Calculations on Ga₂SiO₅ (space group Pnnm, no. 58) (temperature: 300, mass of: Ga, mass: 27.0) with Boltzmann equation in r2SCAN, with Ga's mass set to 27 yield a share of the lattice thermal conductivity that is tunnelling between modes at 300 K by the Boltzmann equation in r2SCAN, with one element's mass changed of 12.38 %, a share of the heat-carrying phonons' scattering that is by four-phonon collisions at 300 K by the Boltzmann equation in r2SCAN, with one element's mass changed of 9.3 %, a free path beyond which half of the heat is carried at 300 K by the Boltzmann equation in r2SCAN, with one element's mass changed of 32.8 nm, a lattice thermal conductivity along a at 300 K by the Boltzmann equation in r2SCAN, with one element's mass changed of 4.23 W/(m K), a lattice thermal conductivity along b at 300 K by the Boltzmann equation in r2SCAN, with one element's mass changed of 7.45 W/(m K) and a lattice thermal conductivity along c at 300 K by the Boltzmann equation in r2SCAN, with one element's mass changed of 7.45 W/(m K).

With r²SCAN, we obtain for Cr₃BO₆ (space group Pnma, no. 62) an energy of formation of -2.46 eV per atom.